{"compound": "O-deficient site (V_O) with added S close to the a-HfO₂/a-In₂O₃ interface", "system": "1.0 Å into the a-HfO₂ from interface 1", "method": "HSE06", "remark": "one site in one model; one charge is only metastable; this method missed its lab check", "ε(+2/+1) − E_VBM, a-In₂O₃ [eV]": 2.88}